crystal, functional, remark, q = 0 formation energy w.r.t. hcp Ru [eV]
in-layer Ru interstitial defect in free-standing ML 2H-WSe2, hybrid DFT (HSE06), the same atoms are lower as another defect; a hybrid suits the metal reservoir poorly; not checked against measurements, 4.65